Calculated properties

[r2SCAN] Ag8Mn7PoF48 in P1: formation energy = -2.13 eV/atom
[r2SCAN] tetragonal MnCu3Sb2 in P4mm: calculated band gap = 0.00 eV
[r2SCAN+U+rVV10] α-dicesium molybdate: shear modulus = 11 GPa, Young's modulus = 28 GPa
[r2SCAN] cubic Pd3In7 in Im-3m: density = 8.69 g/cm³, energy above competing phases = -24 meV/atom, cohesive energy = 3.37 eV/atom, states at Fermi level = 0.17 per eV per atom
[PBEsol] kieserite-type MgSeO4·H2O in C2/c: net magnetic moment = 0.00 μB/atom
[r2SCAN] YRh3O6 in P212121, (100) surface: surface energy = 1.53 J/m2
[r2SCAN+rVV10, without spin-orbit coupling, over all directions] trigonal Dy6H8O3Cl4 in P3m1: mean electron effective mass = 2.91 m_e
[r2SCAN] orthorhombic TiNb3Re2B4 in Amm2: shear modulus = 209 GPa, Young's modulus = 506 GPa
[r2SCAN+rVV10] CsTaWN4 in P-3: shear modulus = 22 GPa, Young's modulus = 56 GPa
[r2SCAN] cubic LiBa2IrO6 in Fm-3m, neutral V_{O} center: change of the net moment by a vacancy = 0.43 μB
[r2SCAN] Ti4O in Pmmm: net magnetic moment = 0.00 μB/atom
[r2SCAN+U] orthorhombic Cu6PtO8 in Immm: net magnetic moment = 0.00 μB/atom
[PBEsol] monoclinic Na5Ca7Co4N12 in Pm, neutral V_{N} center, N-rich conditions: formation energy = 0.33 eV
[r2SCAN] TaGa in Cmcm: net magnetic moment = 0.00 μB/atom
[r2SCAN+U] monoclinic Li9NiCo5Si5O20 in Pc: formation energy = -2.35 eV/atom
[r2SCAN] tetragonal Nb3Cu2Tl2 in P4/nmm: net magnetic moment = 0.00 μB/atom